First-principles data

Pb5CdSeTe5 [P3m1] (-2.4% biaxial strain in the (0001) plane, other dimensions held) was studied in PBEsol (remark: doubtful: two programs disagree under PBEsol), where its energy relative to the unstrained cell equals 12.87 meV/atom.

Co$_4$MoNi$_2$W [No. 65] (+2.4% biaxial strain in the (010) plane, other dimensions held) was studied in EAM (force field) (remark: doubtful: it relaxed to a cell whose proportions differ from the given one's by over 8%), where its energy relative to the unstrained cell equals 14.11 meV/atom and its mean in-plane stress, positive in tension equals 7.206 GPa.

Co$_2$MgZr [No. 225] (+4.5% biaxial strain in the (110) plane) was studied in PET-OMat-S (machine-learned potential), where its energy relative to the unstrained cell equals 37.14 meV/atom and its mean in-plane stress, positive in tension equals 8.120 GPa.

Within SevenNet-0 (machine-learned potential), Cd$_2$Mg$_6$S$_5$Te$_3$ [No. 156] (-1% biaxial strain in the (0001) plane) is found to have an energy relative to the unstrained cell of 1.335 meV/atom and a mean in-plane stress, positive in tension of -0.767 GPa.